Q: What does DFT-HSE06 give for the Y<sub>Ge</sub> defect in alpha-quartz GeO<sub>2</sub> [P3<sub>1</sub>21, no. 152] (charge 0, spin 1/2, about C1 symmetry, nucleus: Ge with 4 O at 1.73 to 1.74 Å, 4.43 Å from the atom with the most spin) (remark: a lower, rearranged state exists)?
A: The ⁷³Ge quadrupolar coupling constant is 8.03 MHz, the η<sub>EFG</sub> is 0.77 and the net spin within the atom's Voronoi cell is 0.000 electrons.